DFT results

pristine Mo(110), ethanol adsorbed, 1.12 nm² of surface per supercell / transition-state theory on r2SCAN+rVV10 / Arrhenius activation energy of molecular desorption at 250 °C 0.99 eV / log10 of the prefactor of molecular desorption in s⁻¹ at 250 °C 16.7 / log10 of the molecular desorption rate constant in s⁻¹ at 150 °C 4.9 / log10 of the molecular desorption rate constant in s⁻¹ at 250 °C 7.1 / log10 of the molecular desorption rate constant in s⁻¹ at 350 °C 8.7 / log10 of the molecular desorption rate constant in s⁻¹ at 450 °C 9.7
amorphous phase of In-Ga-Zn-O with 1:1:4 cation stoichiometry, Zn atom (neighbours O at 1.91, 1.98 and 1.99 Å; nearest metal Ga at 2.71 Å; 2.99 Å from the defect) at an O vacancy holding one H (charge 0; as H on metal; the missing O was bonded to 2 Ga and 2 Zn; nearest metals Zn at 1.4 Å, Ga at 1.9 Å, Ga at 2.3 Å, Zn at 2.6 Å and Zn at 3.0 Å) / r2SCAN (remark: not checked against measurements; a learned potential made the glass; the isotropic part lacks core polarization; this form is never the stable one in HSE06) / ⁶⁷Zn isotropic hyperfine parameter A_iso 189 MHz / smallest-magnitude ⁶⁷Zn A-tensor principal component 175 MHz / intermediate-magnitude ⁶⁷Zn A-tensor principal component 182 MHz / principal value of A(⁶⁷Zn) with the largest magnitude 210 MHz